Computed values

1. BaPtF6 (R-3m): PBEsol bulk elastic modulus 54 GPa
2. InLaAlSr (P4mm, No. 99): PBEsol bulk elastic modulus 41 GPa